Computed values

Compound, Space group, Case, Method, Result
ordered RuNiGe0.5Si1.5, "Pm, no. 6", -, GGA-PBEsol, N(E) within ~0.2 eV of EF 0.350 states/eV per atom
CuC5N3H4S, "P2_1, no. 4", 2 GPa, r2SCAN+D3(BJ), distance from S to its farthest first-shell neighbor 1.630 Å; volumetric strain -7.670 %
ordered Sn0.25Ge0.75Se, "Pm, no. 6", +2% [100] uniaxial strain, LDA, calculated direct band gap 0.826 eV
LaPd2P2, I4/mmm, -, GGA-PBE, calculated band-gap energy 0.00 eV